Computed values

compound; case; method; remark; standard deviation of the vertical +1 → 0 trap level above the valence band edge, taken over sites [eV]
amorphous O-Hf-Si (16.7 at.% Hf and 16.7 at.% Si, balance O); substitutional N impurity at the O site (N_O); HSE06 hybrid DFT; "this method missed its lab check; a learned potential made the glass; only 2 of 6 sites gave a value"; 0.18